Simulation summary

orthorhombic ZrGeO4 (space group Cmmm, #65); PET-OMAD-S (machine-learned potential); lowest optical phonon at the zone centre (negative if imaginary): 109.6 cm⁻¹
orthorhombic Li3NbSe2Te2 (space group Cmm2, #35); hybrid DFT (HSE06); lowest optical phonon at the zone centre (negative if imaginary): 41.08 cm⁻¹
cubic HgO2 (space group Pa-3, #205); DFT (PBEsol); lowest optical phonon at the zone centre (negative if imaginary): 36.45 cm⁻¹
Ag3VTe4 (space group P-43m), -1% biaxial strain in the (110) plane; hybrid DFT (HSE06); lowest optical phonon at the zone centre (negative if imaginary): 33.07 cm⁻¹
MgTaIr2 (space group Pmmm); DFT (PBEsol); lowest optical phonon at the zone centre (negative if imaginary): 99.54 cm⁻¹
In2BN2P (space group Imm2); DFT (PBEsol); lowest optical phonon at the zone centre (negative if imaginary): 105.8 cm⁻¹
CaBi2O6 (space group P-31m), +0.5% biaxial strain in the (0001) plane; DFT (PBEsol); lowest optical phonon at the zone centre (negative if imaginary): 72.07 cm⁻¹
hexagonal Be3As2 (space group P63/mmc, #194); DFT (r2SCAN); lowest optical phonon at the zone centre (negative if imaginary): -242.0 cm⁻¹; mean electronic relative permittivity: 9.860; long-wavelength refractive index (mean over directions): 3.140; birefringence (extraordinary less ordinary index): 0.250
tetragonal Cd3Be2SeTe4 (space group I-4m2, #119); DFT (r2SCAN); lowest optical phonon at the zone centre (negative if imaginary): 25.05 cm⁻¹
cubic NiCo3 (space group Pm-3m, #221); DFT (LDA); lowest optical phonon at the zone centre (negative if imaginary): 191.2 cm⁻¹
tetragonal Li3TaO4 (space group I-42m, #121); DFT (PBEsol); lowest optical phonon at the zone centre (negative if imaginary): 241.2 cm⁻¹; mean electronic relative permittivity: 3.128; long-wavelength refractive index (mean over directions): 1.769; birefringence (extraordinary less ordinary index): -0.014
orthorhombic SrSnSSe (space group Pmm2, #25); DFT (r2SCAN); lowest optical phonon at the zone centre (negative if imaginary): -53.61 cm⁻¹
tetragonal Fe4Pd5 (space group I4/mmm, #139); DFT (PBEsol); lowest optical phonon at the zone centre (negative if imaginary): 66.04 cm⁻¹
orthorhombic Cs2ZrSe3 (space group Cmcm, #63); MACE-MPA-0+D3(BJ) (machine-learned potential); lowest optical phonon at the zone centre (negative if imaginary): 23.52 cm⁻¹
orthorhombic BaZnTe2O7 (space group Ama2, #40), -3% biaxial strain in the (001) plane, other dimensions held; hybrid DFT (HSE06); lowest optical phonon at the zone centre (negative if imaginary): 58.83 cm⁻¹
orthorhombic ReIr5 (space group Cmmm, #65), -1.5% biaxial strain in the (001) plane; PET-OMAD-S (machine-learned potential); lowest optical phonon at the zone centre (negative if imaginary): 108.4 cm⁻¹
tetragonal SrZn2GaSi (space group I4mm, #107), +0.8% uniaxial strain along [100]; MACE-MPA-0 (machine-learned potential); lowest optical phonon at the zone centre (negative if imaginary): 56.99 cm⁻¹
orthorhombic Rb3NbO4 (space group Imm2, #44); MACE-MPA-0 (machine-learned potential); lowest optical phonon at the zone centre (negative if imaginary): -95.15 cm⁻¹
trigonal CsLiPtF6 (space group P312, #149); DFT (PBEsol); lowest optical phonon at the zone centre (negative if imaginary): 45.84 cm⁻¹; mean electronic relative permittivity: 2.271; long-wavelength refractive index (mean over directions): 1.507; birefringence (extraordinary less ordinary index): -0.014
rocksalt CdS, +1% biaxial strain in the (110) plane, other dimensions held; DFT (r2SCAN); lowest optical phonon at the zone centre (negative if imaginary): 118.2 cm⁻¹
rhombohedral YCd2SbO6 (space group R3, #146), +1.5% shear strain between [0001] and [11-20]; hybrid DFT (HSE06); lowest optical phonon at the zone centre (negative if imaginary): 88.32 cm⁻¹
hexagonal HfZr2B6 (space group P6/mmm, #191); hybrid DFT (HSE06); lowest optical phonon at the zone centre (negative if imaginary): 206.5 cm⁻¹
BaSrSe2O6 (space group R-3); MACE-MPA-0+D3(BJ) (machine-learned potential); lowest optical phonon at the zone centre (negative if imaginary): 64.43 cm⁻¹
tetragonal BaO2, -0.75% uniaxial strain along [110]; DFT (r2SCAN); lowest optical phonon at the zone centre (negative if imaginary): 165.1 cm⁻¹
Pt2Mo-type VNi2; PET-OMAD-S (machine-learned potential); lowest optical phonon at the zone centre (negative if imaginary): 186.8 cm⁻¹
HfZrCGe (space group P-6m2); hybrid DFT (HSE06); lowest optical phonon at the zone centre (negative if imaginary): 65.22 cm⁻¹
Ca4Cu3AuGa2 (space group Cm), +2% biaxial strain in the (001) plane, other dimensions held; DFT (PBEsol); lowest optical phonon at the zone centre (negative if imaginary): 57.83 cm⁻¹
cubic Rh2CuAl (space group Fm-3m, #225); DFT (PBEsol); lowest optical phonon at the zone centre (negative if imaginary): 182.1 cm⁻¹
tetragonal TaTiPd2 (space group P4mm, #99); PET-MAD-S 1.6 (machine-learned potential); lowest optical phonon at the zone centre (negative if imaginary): 124.9 cm⁻¹
trigonal GaAl3AsBi3 (space group P3m1, #156), on the lattice of GaAl3AsSb3; MACE-MPA-0 (machine-learned potential); lowest optical phonon at the zone centre (negative if imaginary): 24.32 cm⁻¹
Mg3HgSe4 (space group P-43m), +0.8% biaxial strain in the (111) plane; DFT (r2SCAN); lowest optical phonon at the zone centre (negative if imaginary): 41.81 cm⁻¹; mean lattice thermal conductivity at 300 K: 3.522 W/(m K); lattice thermal conductivity across the c axis at 300 K: 3.509 W/(m K); lattice thermal conductivity along the c axis at 300 K: 3.548 W/(m K); mean lattice thermal conductivity at 300 K with a single isotope of each element: 3.623 W/(m K)
orthorhombic WNb2VC4 (space group Pmm2, #25); DFT (PBEsol); lowest optical phonon at the zone centre (negative if imaginary): 148.7 cm⁻¹; electron-phonon coupling constant λ: 1.061; electrons' mean free path at 300 K: 1.730 nm